Simulation summary

TiMo4Ga2 (P2/m), no spin
functional: r2SCAN
average volume per atom: 15 Å3/atom